crystal; space group; system; method; result
C10H8Cl2CuI2N2; P-1; +0.5% uniaxial strain along [100]; r2SCAN-L; largest atomic spin magnetic moment 0.540 μ_B
PbSrPBr; R3m; -; SCAN; median of the optical transition energies 4.423 eV